Simulation summary

According to r2SCAN molecular dynamics, one impact of a neutral 25 eV Ar atom on bare monoclinic HfO2(-111) slab (incidence at 30° to the normal, projectile path 1.97 Å from O 1.0 Å under the surface top and 0.48 Å from Hf 1.5 Å under the surface top, 0 K slab, when the force on the projectile is greatest) (remark: one trajectory, not a mean) has a force experienced by the projectile of 62.8 eV/Å, a d(projectile–nearest Hf) of 1.62 Å, a depth of the incident particle beneath the highest host atom (negative when above) of -0.08 Å and a projectile kinetic energy of 4.97 eV. According to DFT (r2SCAN), an In atom (neighbours O at 2.04, 2.08, 2.15, 2.32 and 2.37 Å; nearest metal Zn at 3.09 Å; 2.16 Å from the defect) at an O vacancy (charge +2; the missing O was bonded to 4 In; nearest metals In at 2.2 Å, In at 2.4 Å, In at 2.5 Å, In at 2.8 Å and Zn at 3.3 Å) in amorphous InGaZnO_x (In/Ga/Zn molar ratio 3/1/1) (remark: such values missed their lab check, which had only other elements; a learned potential made the glass; includes a lasting rearrangement of the glass) has a ¹¹⁵In C_Q of -311 MHz and an EFG tensor asymmetry of 0.64. At the level of a collision-limit estimate on PBE0-D3(BJ), the gas-phase reaction [Sr(OMe)2]2 → 2 Sr(OMe)2 (remark: not checked against measurements) shows an upper-bound log10 k(p→∞) at 300 °C, with k in s⁻¹ of -1.3 and an upper-bound log10 k(p→∞) at 400 °C, with k in s⁻¹ of 1.8. At the DFT (r2SCAN) level, an O atom (bonded to 3 In; 3.12 Å from the defect) at an O vacancy holding two H (charge 0; as two H on metals; the missing O was bonded to 2 In, 1 Ga and 1 Zn; nearest metals Zn at 2.1 Å, In at 2.2 Å, Ga at 2.3 Å, In at 2.4 Å and In at 3.3 Å) in amorphous InGaZnO_x (In/Ga/Zn molar ratio 1/2/1) (remark: such values missed their lab check; a learned potential made the glass) shows a ¹⁷O C_Q of 4.73 MHz and an EFG tensor asymmetry of 0.56. At the ωB97X-D3(BJ) level, the gas-phase oxidative addition Mo(EtCp)2 + H2O → MoH(EtCp)2(OH) shows a q_Hirshfeld(Mo) in the first reactant of 0.36 e, an O–H interatomic distance for the bond undergoing reaction in the second reactant of 0.96 Å, a Mayer's bond order for the reacting oxygen-hydrogen bond in the second-listed reactant of 1.00 and a Hirshfeld charge on O in the second reactant of -0.33 e. According to rev-vdW-DF2, the band of the skeletal bend at N bonded to Al, two C and Hf (mixed with the rock of CH3 bonded to N; the higher in wavenumber of 2 such; one mode per cell) at the reacting site after the step Hf(NMe2)4 → Hf(NMe2)3* + NMe2* on bare Al(111) (1.1 nm² cell) (remark: such values missed their lab check in r2SCAN+rVV10; the product may have lower forms) has a vibrational frequency in the harmonic approximation of 465 cm^-1. According to hybrid DFT (HSE06), Ga on Ge's site next to Ga on Ge's site in diamond-cubic Ge (space group Fd-3m) (net spin 1 μB at charge -1 and 0 μB at charge -2) (remark: the pair isn't bound at some charges; such values missed their lab check) has an effective mode energy in charge state -1, one-dimensional -1/-2 configuration coordinate of 15 meV, a Franck–Condon relaxation energy in charge state -2 after a vertical transition from charge state -1 of 0.15 eV, a HR factor, q = -2, starting at the q = -1 geometry of 7.5, an effective mode energy in charge state -2, one-dimensional -1/-2 configuration coordinate of 20 meV and an emission linewidth at 0 K for electron capture by the -1 charge state of 0.13 eV. According to DFT-PBEsol, the band of the wag of CH2 bonded to C and two Ru (mixed with the rock of CH3 bonded to C; one mode per cell) at the reacting site after the step ZnEt2 → ZnEt* + Et* on Ru(0001), with a quarter layer of O in hcp hollows (2×2) (1.0 nm² cell) (remark: not checked against measurements; the product may have lower forms) has an IR band intensity per simulation cell (electric field along the surface normal) of 0.2 km/mol. At the PBEsol on HSE06 geometries level, Fe at a substitutional site in diamond (carbon) (charge +1, spin 1/2, about D2d symmetry, nucleus: C with 4 C at 1.53 to 1.54 Å, 3.91 Å from the atom with the most spin, mean of 8 alike) (remark: not a gapped ground state in this method) shows an A_iso(¹³C) of -0.32 MHz, a dipolar ¹³C hyperfine coupling constant T (A∥ = a_iso + 2T) of -0.19 MHz and a spin-up minus spin-down electron count in the atom's Voronoi cell of 0.000 electrons. At the DFT (r2SCAN) level, a Zn atom (bonded to 4 O; 3.32 Å from the defect) at an O vacancy with one H 3.7 Å away (charge -1; as H on metal; the missing O was bonded to 1 Ga and 3 Zn; the metals nearest to the vacant site are Ga at 1.3 Å, Ga at 1.7 Å, Zn at 2.3 Å, Zn at 3.3 Å and Zn at 3.4 Å) in amorphous InGaZnO_x (In/Ga/Zn molar ratio 1/3/6) (remark: not checked against measurements; a learned potential made the glass; metals trap two of the electrons, and in HSE06 such forms are almost never as stable as charge +1; without the cell's charged background, about 0.2 eV higher per unit of positive charge; with the core hole its sign may differ) shows an initial-state Zn 1s core-level binding energy shift relative to the Zn average in the defect-free film of 0.15 eV and an initial-state Zn 1s core-level binding energy shift relative to the same atom in the defect-free structure of -0.20 eV. At the r2SCAN+rVV10 level, a substrate-free Hf0.5Zr0.5O2 film with a thickness of 8 cation layers, cut parallel to the (101) plane of the polar Pca21 crystal (slab with 1 additional O per side in a 37 Å² cell forming surface peroxide, c as the polar axis, Hf planes alternating with Zr planes) (remark: not checked against measurements; only metastable; rough) shows a triplet energy relative to the singlet of 3.5 eV. At the BEEF-vdW on rescaled rev-vdW-DF2 geometries level, Sc substituting for one Rh atom at a depth of 4.0 Å in Rh(110) (remark: the same calculation in rev-vdW-DF2 missed its lab check on pure metals; reference state: run without spin, though it may be magnetic) shows an E_seg (vs. equivalent site 5.2 Å deep, negative when this site is preferred) of -0.10 eV. According to r2SCAN+rVV10, a single Re adatom on Ir(111) (remark: this method missed its lab check on barriers) has a lowest hopping diffusion barrier of 0.641 eV. According to DFT (r2SCAN), Pca2₁ Hf0.5Zr0.5O2 with 6.25% Lu on cation sites, compensated by vacancies on 1.56% of O sites (film orientation (111), biaxial strain +2%, one Hf15Zr15Lu2O63 SQS, switching path: uniform, via tetragonal) (remark: the same calculation in r2SCAN+rVV10 missed its lab check; real films switch at far lower fields) has a theoretical intrinsic coercivity from the steepest slope of the polarization-reversal path, forward of 7.1 MV/cm and an intrinsic switching field from the maximum slope of the energy path, backward of 6.4 MV/cm. At the LAK ΔSCF on r2SCAN geometries level, an O atom (neighbours Ga at 1.84 Å (which has 4 O), Zn at 1.99 Å (4 O), In at 2.11 Å (6 O); 2.58 Å from the defect) at an O vacancy (charge 0; the missing O was bonded to 2 Ga and 1 Zn; nearest metals Ga at 1.5 Å, Ga at 1.6 Å, Zn at 2.2 Å, Zn at 3.6 Å and Zn at 3.6 Å) in amorphous InGaZnO_x (In/Ga/Zn molar ratio 1/4/1) (remark: not checked against measurements; a learned potential made the glass) shows an O 1s core-level binding energy shift relative to the O average in the defect-free film of -0.32 eV. At the HISS level, interstitial H near the interface of orthorhombic HfO2(100) on amorphous Al2O3 (1.5 Å into the orthorhombic HfO2 from interface 1, bonded to 1 Hf + 1 O at charge +1, bonded to 2 Hf at charge -1, Fermi level at the VBM of orthorhombic HfO2, against H2 molecules) (remark: one site in one model; the H stays a proton, with its electrons on the stack's own atoms; not checked against measurements) shows a defect formation energy in charge state 0 of 2.68 eV. At the HSE06 on r2SCAN geometries level, an O atom (bonded to 2 In and 2 Zn; 3.75 Å from the defect) at an O vacancy with one H 2.5 Å away (charge -1; as H on metal; the missing O was bonded to 2 In and 2 Zn; the metals nearest to the vacant site are In at 1.6 Å, In at 1.9 Å, In at 2.5 Å, Zn at 2.5 Å and Zn at 2.8 Å) in amorphous InGaZnO_x (In/Ga/Zn molar ratio 5/1/6) (remark: such values missed their lab check; a learned potential made the glass; it may ionize in a larger cell; metals trap two of the electrons, and in HSE06 such forms are almost never as stable as charge +1; includes a lasting rearrangement of the glass) shows a ¹⁷O C_Q of 3.18 MHz. At the DFT (r2SCAN) level, Br hopping between interstitial positions in titanium trialuminide (space group I4/mmm) (Br displacing Al from its lattice site at rest, top saddle point for migration within (001), 3 Al + 2 Ti neighbours, Al host atoms off their ideal sites) (remark: rough, from a coarse k-mesh) shows a trace of the relaxation volume tensor of 33.4 Å^3. According to rev-vdW-DF2, an ordered monolayer of the phosphonic acid C4H11O3P (R-PO(OH)2 → RPO3H* + H*, R = butyl, H* on a surface anion) on rutile GeO2, clean (110) surface (molecules packed at 2.8 per nm², 1 to a cell) (remark: this kind of calculation missed its lab check; sensitive to the slab's thickness; such changes were mostly too negative) has a change in work function after coating, taken as the vacuum-level step with band bending neglected of -2.36 eV. At the G0W0@ωB97X-D3(BJ)//ωB97X-D3(BJ) level, gaseous SbH2(NEtMe) (name: (ethylmethylamido)dihydridoantimony) shows a binding energy of occupied level 1, counted from the highest, with levels of like energy grouped of 8.4 eV. According to DFT (r2SCAN), Y diffusing by the vacancy mechanism in AlIr (space group Pm-3m) (substitutional on the Ir site, paired with V_Ir) (remark: this method missed its lab check; the ideal crystal is unstable in this method; may not be converged with the cell's size; an upper bound) has a Q at fixed vacancy concentration of 3.87 eV. At the hybrid DFT (HSE06) level, a complex of a vacant Al site and a C-for-Al substitution in alpha-aluminum(III) oxide (charge +1, spin 3/2, about C1 symmetry, nucleus: O with 3 Al at 1.87 to 1.94 Å, 9.38 Å from the atom with the most spin, mean of 2 alike) (remark: a state with opposed spins is lower; the ground state is unsure) shows a net p-electron spin within the atom's projector augmented-wave sphere of 0.637 electrons. According to rev-vdW-DF2 on rescaled r2SCAN+rVV10 geometries, brittle cleavage parallel to the (001) crystallographic plane of tin(II) oxide (space group P4/nmm) (litharge prototype, split between atomic layers separated by 2.48 Å, both new surfaces ending in Sn) (remark: not checked against measurements) has a work of cleavage into two relaxed (1×1) surfaces of 0.409 J/m^2, a rigid W_sep (both faces together, unrelaxed) of 0.403 J/m^2 and a peak traction for rigid separation, estimated at the r2SCAN+rVV10 peak opening of 1.69 GPa. At the LAK on r2SCAN geometries level, an O atom (bonded to 4 Zn; 3.42 Å from the defect) at an O vacancy holding one H (charge -1; as H on metal; the missing O was bonded to 1 In and 3 Zn; nearest metals In at 1.5 Å, Zn at 1.8 Å, Zn at 1.9 Å, Zn at 2.2 Å and In at 3.3 Å) in indium zinc oxide (amorphous, 1 In per 3 Zn) (remark: such values missed their lab check; a learned potential made the glass; it may ionize in a larger cell; metals trap two of the electrons, and in HSE06 such forms are almost never as stable as charge +1) shows a ¹⁷O C_Q of 2.21 MHz.